According to r²SCAN, a neutral Ag vacancy in Mg3AgIn in Pm-3m (30-atom cell, from the pure elements) has a formation energy E_f of 0.71 eV.

At the DD-r²SCANH+SOC level, a Sc atom occupying a Bi lattice site in rhombohedral bismuth selenide in R-3m, #166 (with 12.5% scandium) shows a theoretical maximum bandgap in the neighbourhood of the Fermi energy of 0.631 eV and a theoretical energy gap between occupied and unoccupied states of 0.631 eV. As measured, undoped Bi2Se3 (R-3m) has a band gap of 0.29 eV.

At the GGA-PBEsol level, the (10-10) In2AuLa3Mg3 surface in P-62m, #189 (d_slab = 19.9 Å) shows a density of states within about 0.2 eV of the Fermi energy of 1.066 states/eV per atom.

According to LDA, InSn in P-6m2 (remark: doubtful: it includes the strain energy of another functional's geometry) has an E_f of 0.03 eV/atom.

At the HSE level, the (001) PdYMg surface in Pnma, #62 (d_slab = 17.1 Å) shows a density of states within about 0.2 eV of the Fermi energy of 0.560 states/eV per atom.

According to HSE, Pt3Ru4 in I4/mmm, #139 has a density of states within about 0.4 eV of the Fermi energy of 0.682 states/eV per atom.

At the GGA-PBEsol level, the (001) surface of YRh4Ge2 in P42/mnm (9.6 Å film) shows a surface energy of 2.17 J/m2.

At the HSE level, the neutral Zr vacancy (13-fold site) in In5Zn2Zr4 in P2/m, #10 (vs. pure elements, 33 atoms/cell) (remark: doubtful: it includes the strain energy of another functional's geometry) shows a formation energy E_f of 2.35 eV.

At the BEEF-vdW level, In2AgSc3 in P-3m1, #164 shows a theoretical band-gap energy of 0.00 eV.

According to BEEF-vdW, the (0001) ZnPt6La2 surface in P-3m1, #164 (d_slab = 6.1 Å) (remark: doubtful) has a work function Φ of 4.83 eV.

At the HSE level, a Cu atom occupying an Ag lattice site (6-fold site) in Ag5La in P6/mmm, #191 (1 in every 30 substituted) shows a substitution energy of 0.19 eV.

At the r²SCAN level, a neutral Mg-on-Sr antisite in BaSrMgTaO6 in F-43m (40-atom cell, from the pure elements) shows a formation energy E_f of 2.70 eV.

At the HSE level, FeV2 in P-3m1, #164 shows a density of states within about 0.2 eV of the Fermi energy of 0.255 states/eV per atom.

At the r²SCAN level, CaBa2SeO6 in Fm-3m, #225 shows an E_f of -2.38 eV/atom.

At the HISS level, the (110) Hf4NO surface in P21/c, #14 (d_slab = 9.3 Å) shows a density of states within about 0.2 eV of the Fermi energy of 0.466 states/eV per atom.

According to GGA-PBEsol, a Be atom occupying an In lattice site in thortveitite-type indium germanate (1 in every 6 substituted) has a total spin moment per cell of 1 Bohr magnetons and a maximum site-projected spin moment of 0.136 Bohr magnetons.

According to HSE, the (10-10) Fe3RuTa2 surface in P63/mmc, #194 (d_slab = 8.2 Å) (remark: doubtful: it includes the strain energy of another functional's geometry) has a surface energy of 2.46 J/m2.

According to PET-OMat-S (machine-learned potential), La3NPBi in P21/m has an E_f of -1.31 eV/atom.

According to r²SCAN+SOC, the (010) PtIr5 surface in Cmmm, #65 (d_slab = 17.3 Å) (remark: doubtful: it includes the strain energy of another functional's geometry) has a surface energy of 3.27 J/m2.

According to MACE-MPA-0 (machine-learned potential), MoNb7 in I4/mmm, #139 has an E_f of -0.03 eV/atom.

At the r²SCAN+rVV10 level, a neutral Se-on-Te antisite defect (next to 2 Mo and 1 W) in a sheet of Mo2WSe3Te3 (27-atom supercell) (remark: doubtful) shows an EA of 3.73 eV.

At the r²SCAN level, the (110) InHf5 surface in P4/mmm, #123 (d_slab = 4.4 Å) shows a density of states within about 0.2 eV of the Fermi energy of 0.977 states/eV per atom.

At the HSE03+SOC level, the (010) ordered Cd0.8Zn0.2S0.8Se0.2 surface in Imm2, #44 (d_slab = 4.1 Å) shows a theoretical band-gap energy of 2.74 eV.

At the HSE06+BSE level, a nanosheet of germanium selenide (GeSe) in R-3m, #166 (2 layers thick) shows an electron–hole binding energy of the lowest direct excitonic state of 0.354 eV and a first bright exciton energy E_X of 1.119 eV.

At the GGA-PBEsol level, the (100) RuCeAsO surface in P4/nmm, #129 (d_slab = 8.1 Å) shows a work function Φ of 3.79 eV.

At the optB86b-vdW level, the (10-10) Al3Ru6NbTi2 surface in P-3m1, #164 (d_slab = 11.1 Å) shows a work function Φ of 4.39 eV.

According to r²SCAN+SOC, the (11-20) Ti2CAs surface in R-3m, #166 (d_slab = 9.5 Å) has a density of states within about 0.2 eV of the Fermi energy of 0.471 states/eV per atom.

At the r²SCAN+rVV10 level, an As atom occupying a Te lattice site (next to 3 Ge) in Ge2Bi2S2Te3 in R3m, #160 (with 16.7% arsenic) shows a theoretical energy gap between occupied and unoccupied states of 0.000 eV.

At the HSE level, PbMg2Se2Te in Cmc21, #36 shows a harmonic mean of the directional hole effective masses of 1.202 mₑ.

At the HSE level, a Li atom occupying a Hg lattice site in zinc-blende mercury selenide in F-43m, #216 (1 in every 16 substituted) (remark: doubtful: it includes the strain energy of another functional's geometry) shows a substitution energy of -0.77 eV.

According to HSEsol, a B atom occupying a N lattice site in BiRhBa2N in P4/mmm, #123 (1 in every 6 substituted) has a density of states within about 0.4 eV of the Fermi energy of 0.360 states/eV per atom.

According to GGA-PBEsol, the neutral Zn vacancy (site 1 of 4) in ordered ZnS0.75Te0.25 in R3m, #160 (32-atom supercell) (remark: doubtful) has a total spin moment per cell of 0.209 Bohr magnetons and a maximum site-projected spin moment of 0.040 Bohr magnetons.